Q: What does DFT-HSE06 give for vanadium substituting for Si in 4H-SiC in P6_3mc (4H polytype, charge 0, spin 1/2, on the quasi-cubic site of Si, about Cs symmetry, nucleus: Si with 4 C at 1.88 to 1.90 Å, 3.13 Å from the atom with the most spin)?
A: The spin-up minus spin-down electron count in the atom's Voronoi cell is 0.000 electrons, the p contribution to the site's PAW-sphere spin magnetisation is -0.001 electrons and the d contribution to the site's PAW-sphere spin magnetisation is -0.001 electrons.

Q: What does PBEsol on HSE06 geometries give for a pair made of Sc substituting for Hf and C substituting for O in monoclinic HfO2 in P2_1/c (charge +1, spin 1, on the O site with 3 Hf at a mean 2.08 Å, about C1 symmetry, nucleus: Hf with 7 O at 2.03 to 2.32 Å, 3.16 Å from the atom with the most spin) (remark: the ground state is unsure)?
A: The spin-up minus spin-down electron count in the atom's Voronoi cell is 0.025 electrons.

Task: estimate the DD-PBE0 on HSE06 geometries result for a pair made of Cu in an interstitial position and Zr substituting for Si in quartz (SiO2) in P3_221 (charge 0, spin 1/2, about C1 symmetry, nucleus: Si with 4 O at 1.59 to 1.62 Å, 4.74 Å from the atom with the most spin) (remark: this charge is never the stable one).
Answer: spin-up minus spin-down electron count in the atom's Voronoi cell 0.002 electrons

Q: What does r2SCAN on HSE06 geometries give for C on O's site next to W on Hf's site in HfZrO4 in Pc (polar orthorhombic phase, Hf and Zr in alternate (001) planes, charge -1, spin 1/2, on the O site with 1 Hf and 2 Zr at a mean 2.11 Å, about C1 symmetry, nucleus: W with 1 C at 1.79 Å and 5 O at 2.02 to 2.35 Å, part of the defect and with the most spin)?
A: The spin-up minus spin-down electron count in the atom's Voronoi cell is 0.793 electrons.

Q: What does DD-PBE0 on HSE06 geometries give for Te on Si's site next to interstitial O in diamond cubic Si in Fd-3m (charge +1, spin 1/2, about Cs symmetry, nucleus: Si with 3 Si at 2.33 to 2.34 Å and 1 Te at 2.58 Å, 4.44 Å from the atom with the most spin) (remark: probably depends on the cell's size)?
A: The spin-up minus spin-down electron count in the atom's Voronoi cell is 0.063 electrons.

Task: estimate the PBEsol on HSE06 geometries result for Mo substituting for Al in α-Al2O3 (charge 0, spin 3/2, about C3 symmetry, nucleus: Al with 6 O at 1.82 to 1.99 Å, 3.27 Å from the atom with the most spin, mean of 3 alike).
Answer: spin-up minus spin-down electron count in the atom's Voronoi cell 0.006 electrons

Q: What does DD-PBE0 on HSE06 geometries give for a pair made of an O vacancy and P substituting for Si in zircon-type HfSiO4 (charge 0, spin 1/2, about Cs symmetry, nucleus: Hf with 7 O at 2.11 to 2.28 Å, 3.58 Å from the atom with the most spin) (remark: this charge is never the stable one)?
A: The spin-up minus spin-down electron count in the atom's Voronoi cell is 0.197 electrons.

Q: What does DFT-HSE06 give for Au on a lattice site in diamond-cubic Ge in Fd-3m (at the measured lattice, charge -2, spin 1/2, about Cs symmetry, nucleus: Ge with 4 Ge at 2.45 to 2.46 Å, 7.94 Å from the atom with the most spin, mean of 2 alike) (remark: sensitive to the k-mesh)?
A: The spin-up minus spin-down electron count in the atom's Voronoi cell is 0.024 electrons, the atomic s spin population ρs (PAW sphere) is 0.003 electrons, the p contribution to the site's PAW-sphere spin magnetisation is 0.013 electrons and the d contribution to the site's PAW-sphere spin magnetisation is 0.001 electrons.

Task: estimate the PBEsol on HSE06 geometries result for a pair made of N substituting for O and F substituting for O in monoclinic ZrO2 (charge -1, spin 1/2, on the O site with 4 Zr at a mean 2.21 Å and the O site with 3 Zr at a mean 2.09 Å, about C1 symmetry, nucleus: Zr with 7 O at 2.08 to 2.26 Å, 3.24 Å from the atom with the most spin).
Answer: spin-up minus spin-down electron count in the atom's Voronoi cell 0.151 electrons

Q: What does DD-PBE0 on HSE06 geometries give for a pair made of a Ga vacancy and B substituting for Ga in zinc-blende GaAs in F-43m (charge 0, spin 3/2, about Cs symmetry, nucleus: As with 4 Ga at 2.45 to 2.47 Å, 8.35 Å from the atom with the most spin) (remark: the ground state is unsure)?
A: The spin-up minus spin-down electron count in the atom's Voronoi cell is 0.042 electrons.